Q: What does harmonic transition-state theory on optB88-vdW//rev-vdW-DF2 give for CH3CH2CH3_ads → CH3CH2CH2_ads + H_ads on silicon-terminated NbSi2(10-12) (remark: the same calculation in rev-vdW-DF2 missed its lab check on barriers)?
A: The log10 of the rate constant of the forward reaction in s⁻¹ at 200 °C is -1.3, the log10 of the rate constant of the forward reaction in s⁻¹ at 300 °C is 1.0, the log10 of the rate constant of the forward reaction in s⁻¹ at 400 °C is 2.6, the log10 of the reverse reaction rate per site in s⁻¹ at unit coverages and 300 °C is -0.8 and the common logarithm of the reaction probability per molecule striking the surface from the gas at 300 °C is -10.9.

Q: What does harmonic transition-state theory on RPBE//rev-vdW-DF2 give for the surface reaction C2H2(ads) + O(ads) → CHC(ads) + OH(ads) on Ir(211)?
A: The lg(kf/s⁻¹) at 200 °C, site-normalised, unit coverages is -6.7, the lg(kf/s⁻¹) at 300 °C, site-normalised, unit coverages is -3.2, the lg(kf/s⁻¹) at 400 °C, site-normalised, unit coverages is -0.7 and the log10 of the reverse reaction rate per site in s⁻¹ at unit coverages and 300 °C is -4.6.

Q: What does harmonic transition-state theory on rev-vdW-DF2 give for surface decomposition of CH3CH2CH2C* to CH3CH2CHC* + H* on the Al termination of θ-CuAl2(001) (remark: this method missed its lab check on barriers; the surface itself rearranges)?
A: The log10 of the rate constant of the forward reaction in s⁻¹ at 200 °C is 2.5, the log10 of the rate constant of the forward reaction in s⁻¹ at 300 °C is 4.4, the log10 of the rate constant of the forward reaction in s⁻¹ at 400 °C is 5.7 and the log10 of the reverse reaction rate per site in s⁻¹ at unit coverages and 300 °C is 8.2.

Task: estimate the harmonic transition-state theory on rev-vdW-DF2 result for splitting of C2H5* into CH3* and CH2* on Al-terminated γ-TiAl(110) (remark: this method missed its lab check on barriers).
Answer: log10 of the rate constant of the forward reaction in s⁻¹ at 200 °C 0.8, log10 of the rate constant of the forward reaction in s⁻¹ at 300 °C 2.8 and log10 of the rate constant of the forward reaction in s⁻¹ at 400 °C 4.3

Q: What does harmonic transition-state theory on rev-vdW-DF2 give for the reaction SiI2CH3* → CH3* + SiI2* on Si-terminated tetragonal MoSi2(112) (remark: this method missed its lab check on barriers; only an estimate, as no saddle converged)?
A: The log10 of the rate constant of the forward reaction in s⁻¹ at 200 °C is 2.4, the log10 of the rate constant of the forward reaction in s⁻¹ at 300 °C is 4.2 and the log10 of the rate constant of the forward reaction in s⁻¹ at 400 °C is 5.5.

Task: estimate the harmonic transition-state theory on r2SCAN+rVV10//rev-vdW-DF2 result for OH* dissociation into H* and O* on CH3C-covered Rh(111) (CH3C coverage 6.0 nm⁻²) (surface cell area 1.01 nm²) (remark: the same calculation in rev-vdW-DF2 missed its lab check on clean surfaces' barriers; the slab's lower magnetic state isn't used).
Answer: log10 of the rate constant of the forward reaction in s⁻¹ at 200 °C 4.0, log10 of the rate constant of the forward reaction in s⁻¹ at 300 °C 5.6, log10 of the rate constant of the forward reaction in s⁻¹ at 400 °C 6.7 and log10 of the reverse reaction rate per site in s⁻¹ at unit coverages and 300 °C 2.7

Q: What does harmonic transition-state theory on RPBE//rev-vdW-DF2 give for Ta(CH3)Cl_ads → Ta(CH3)_ads + Cl_ads on aluminum-terminated Al3Ta(110)?
A: The log10 of the rate constant of the forward reaction in s⁻¹ at 200 °C is 4.4, the log10 of the rate constant of the forward reaction in s⁻¹ at 300 °C is 5.8, the log10 of the rate constant of the forward reaction in s⁻¹ at 400 °C is 6.8 and the log10 of the reverse reaction rate per site in s⁻¹ at unit coverages and 300 °C is 11.4.

Q: What does harmonic transition-state theory on RPBE//rev-vdW-DF2 give for the surface reaction C2H5(ads) + O(ads) → CH3CH(ads) + OH(ads) on Ni(111)?
A: The lg(kf/s⁻¹) at 200 °C, site-normalised, unit coverages is 1.4, the lg(kf/s⁻¹) at 300 °C, site-normalised, unit coverages is 3.5, the lg(kf/s⁻¹) at 400 °C, site-normalised, unit coverages is 4.9 and the log10 of the reverse reaction rate per site in s⁻¹ at unit coverages and 300 °C is 3.1.

Task: estimate the harmonic transition-state theory on rev-vdW-DF2 result for the reaction Ti(N(CH3)2)2(HCl)(NH2)Cl* → Ti(N(CH3)2)2(NH2)Cl* + HCl* on N/Ti-terminated TiN(100) (remark: this method missed its lab check on barriers; freeing the products takes more than this barrier; only an estimate, as no saddle converged; a reactant or product has no intact minimum).
Answer: log10 of the rate constant of the forward reaction in s⁻¹ at 200 °C 11.0, log10 of the rate constant of the forward reaction in s⁻¹ at 300 °C 11.3 and log10 of the rate constant of the forward reaction in s⁻¹ at 400 °C 11.5

Task: estimate the harmonic transition-state theory on r2SCAN+rVV10//rev-vdW-DF2 result for SiHCl2_ads → SiCl2_ads + H_ads on silicon-terminated CoSi2(111) (remark: the same calculation in rev-vdW-DF2 missed its lab check on barriers).
Answer: log10 of the rate constant of the forward reaction in s⁻¹ at 200 °C 10.3, log10 of the rate constant of the forward reaction in s⁻¹ at 300 °C 10.7, log10 of the rate constant of the forward reaction in s⁻¹ at 400 °C 10.9 and log10 of the reverse reaction rate per site in s⁻¹ at unit coverages and 300 °C 7.3

Q: What does harmonic transition-state theory on r2SCAN+rVV10//rev-vdW-DF2 give for the reaction MoCl4* + BH2* → MoCl3* + BH2Cl* on Mo(110) (remark: the same calculation in rev-vdW-DF2 missed its lab check on barriers; only an estimate, as no saddle converged)?
A: The lg(kf/s⁻¹) at 200 °C, site-normalised, unit coverages is -1.7, the lg(kf/s⁻¹) at 300 °C, site-normalised, unit coverages is 0.9, the lg(kf/s⁻¹) at 400 °C, site-normalised, unit coverages is 2.7 and the log10 of the reverse reaction rate per site in s⁻¹ at unit coverages and 300 °C is 13.1.

Q: What does harmonic transition-state theory on optB88-vdW//rev-vdW-DF2 give for the loss of one H atom from adsorbed CH2CHCHCHCHCH to the Cu(111) surface, leaving CH2CHCHCCHCH* and H* (remark: the same calculation in rev-vdW-DF2 missed its lab check on barriers)?
A: The log10 of the rate constant of the forward reaction in s⁻¹ at 200 °C is 0.9, the log10 of the rate constant of the forward reaction in s⁻¹ at 300 °C is 3.0, the log10 of the rate constant of the forward reaction in s⁻¹ at 400 °C is 4.5 and the log10 of the reverse reaction rate per site in s⁻¹ at unit coverages and 300 °C is 7.1.

Task: estimate the harmonic transition-state theory on optB88-vdW//rev-vdW-DF2 result for NO* dissociation to N* and O* on the Si-terminated TaSi2(10-12) surface (remark: the same calculation in rev-vdW-DF2 missed its lab check on barriers; the surface itself rearranges).
Answer: log10 of the rate constant of the forward reaction in s⁻¹ at 200 °C 10.3, log10 of the rate constant of the forward reaction in s⁻¹ at 300 °C 10.8, log10 of the rate constant of the forward reaction in s⁻¹ at 400 °C 11.2 and log10 of the reverse reaction rate per site in s⁻¹ at unit coverages and 300 °C -19.2

Q: What does harmonic transition-state theory on RPBE//rev-vdW-DF2 give for the loss of one H atom from adsorbed CH3C(CH)CC(CH)CH3 to the Ru(10-11) surface, leaving CH3C(C)CC(CH)CH3* and H*?
A: The log10 of the rate constant of the forward reaction in s⁻¹ at 200 °C is 7.4, the log10 of the rate constant of the forward reaction in s⁻¹ at 300 °C is 8.5, the log10 of the rate constant of the forward reaction in s⁻¹ at 400 °C is 9.3 and the log10 of the reverse reaction rate per site in s⁻¹ at unit coverages and 300 °C is 5.2.

Task: estimate the harmonic transition-state theory on optB88-vdW//rev-vdW-DF2 result for the reaction Ti(CH3)Cp2* → TiCp2* + CH3* on Al-terminated Al3Ti(110) (remark: the same calculation in rev-vdW-DF2 missed its lab check on barriers; only an estimate, as no saddle converged).
Answer: log10 of the rate constant of the forward reaction in s⁻¹ at 200 °C 11.0, log10 of the rate constant of the forward reaction in s⁻¹ at 300 °C 11.3 and log10 of the rate constant of the forward reaction in s⁻¹ at 400 °C 11.6

Q: What does harmonic transition-state theory on optB88-vdW//rev-vdW-DF2 give for the reaction SiIN(C(CH3)(NCH3))(CH3)* → SiN(C(CH3)(NCH3))(CH3)* + I* on Sc/Si-terminated ScSi(010) (axes c < a < b) (remark: the same calculation in rev-vdW-DF2 missed its lab check on barriers; the program warned about an electronic state; the barrier may be far too high, as the path may not begin at the reactant's lowest pose)?
A: The log10 of the rate constant of the forward reaction in s⁻¹ at 200 °C is 0.6, the log10 of the rate constant of the forward reaction in s⁻¹ at 300 °C is 2.7, the log10 of the rate constant of the forward reaction in s⁻¹ at 400 °C is 4.1 and the log10 of the reverse reaction rate per site in s⁻¹ at unit coverages and 300 °C is -8.9.

Q: What does harmonic transition-state theory on rev-vdW-DF2 give for the reaction SiClI* → SiCl* + I* on Si-terminated tetragonal WSi2(112) (remark: this method missed its lab check on barriers; the saddle is mainly another motion than the bond's breaking)?
A: The log10 of the rate constant of the forward reaction in s⁻¹ at 200 °C is 11.7, the log10 of the rate constant of the forward reaction in s⁻¹ at 300 °C is 11.8, the log10 of the rate constant of the forward reaction in s⁻¹ at 400 °C is 11.9 and the log10 of the reverse reaction rate per site in s⁻¹ at unit coverages and 300 °C is 9.4.

Task: estimate the harmonic transition-state theory on r2SCAN+rVV10//rev-vdW-DF2 result for CH3C(C)CH2_ads → CH3C(C)CH_ads + H_ads on aluminum-terminated RuAl(100) (remark: the same calculation in rev-vdW-DF2 missed its lab check on barriers).
Answer: log10 of the rate constant of the forward reaction in s⁻¹ at 200 °C 0.8, log10 of the rate constant of the forward reaction in s⁻¹ at 300 °C 3.0, log10 of the rate constant of the forward reaction in s⁻¹ at 400 °C 4.5 and log10 of the reverse reaction rate per site in s⁻¹ at unit coverages and 300 °C 7.6

Q: What does harmonic transition-state theory on rev-vdW-DF2 give for Cl loss from SiH2Cl* to give SiH2* and Cl* on Si-terminated C49-TiSi2(021) (a axis shortest, b axis longest) (remark: this method missed its lab check on barriers)?
A: The log10 of the rate constant of the forward reaction in s⁻¹ at 200 °C is 6.4, the log10 of the rate constant of the forward reaction in s⁻¹ at 300 °C is 7.4, the log10 of the rate constant of the forward reaction in s⁻¹ at 400 °C is 8.2 and the log10 of the reverse reaction rate per site in s⁻¹ at unit coverages and 300 °C is 4.8.

Q: What does harmonic transition-state theory on r2SCAN+rVV10//rev-vdW-DF2 give for the reaction CH3OH* → CH3O* + H* on Al/Rh-terminated RhAl(110) (remark: the same calculation in rev-vdW-DF2 missed its lab check on barriers)?
A: The log10 of the rate constant of the forward reaction in s⁻¹ at 200 °C is 8.6, the log10 of the rate constant of the forward reaction in s⁻¹ at 300 °C is 9.3, the log10 of the rate constant of the forward reaction in s⁻¹ at 400 °C is 9.8, the log10 of the reverse reaction rate per site in s⁻¹ at unit coverages and 300 °C is 1.8 and the common logarithm of the reaction probability per molecule striking the surface from the gas at 300 °C is -0.5.

Task: estimate the harmonic transition-state theory on r2SCAN+rVV10//rev-vdW-DF2 result for SiCl3CH3_ads → SiCl2CH3_ads + Cl_ads on silicon-terminated Mo3Si(110) (remark: the same calculation in rev-vdW-DF2 missed its lab check on barriers).
Answer: log10 of the rate constant of the forward reaction in s⁻¹ at 200 °C 7.4, log10 of the rate constant of the forward reaction in s⁻¹ at 300 °C 8.1, log10 of the rate constant of the forward reaction in s⁻¹ at 400 °C 8.7, log10 of the reverse reaction rate per site in s⁻¹ at unit coverages and 300 °C 2.0 and common logarithm of the reaction probability per molecule striking the surface from the gas at 300 °C -3.9

Task: estimate the harmonic transition-state theory on optB88-vdW//rev-vdW-DF2 result for Pt(CH2CHCH2)2 dissociation into Pt(CH2CHCH2) and CH2CHCH2 on the Si-terminated (011) surface of PtSi (lattice axes b < a < c) (remark: the same calculation in rev-vdW-DF2 missed its lab check on barriers).
Answer: log10 of the rate constant of the forward reaction in s⁻¹ at 200 °C 7.9, log10 of the rate constant of the forward reaction in s⁻¹ at 300 °C 8.8, log10 of the rate constant of the forward reaction in s⁻¹ at 400 °C 9.5, log10 of the reverse reaction rate per site in s⁻¹ at unit coverages and 300 °C 8.9 and common logarithm of the reaction probability per molecule striking the surface from the gas at 300 °C 0.0

Q: What does harmonic transition-state theory on r2SCAN+rVV10//rev-vdW-DF2 give for the loss of one Br atom from adsorbed WOBr2 to the W(110) surface, leaving WOBr* and Br* (remark: the same calculation in rev-vdW-DF2 missed its lab check on barriers; an earlier saddle may be higher)?
A: The log10 of the rate constant of the forward reaction in s⁻¹ at 200 °C is 12.9, the log10 of the rate constant of the forward reaction in s⁻¹ at 300 °C is 12.8, the log10 of the rate constant of the forward reaction in s⁻¹ at 400 °C is 12.7 and the log10 of the reverse reaction rate per site in s⁻¹ at unit coverages and 300 °C is 3.8.

Q: What does harmonic transition-state theory on RPBE//rev-vdW-DF2 give for the reaction Si3H8* + Cl* → SiH3SiH2SiH2* + HCl* on Ni/Si-terminated NiSi(111)?
A: The lg(kf/s⁻¹) at 200 °C, site-normalised, unit coverages is -2.0, the lg(kf/s⁻¹) at 300 °C, site-normalised, unit coverages is 0.4, the lg(kf/s⁻¹) at 400 °C, site-normalised, unit coverages is 2.1 and the log10 of the reverse reaction rate per site in s⁻¹ at unit coverages and 300 °C is 6.5.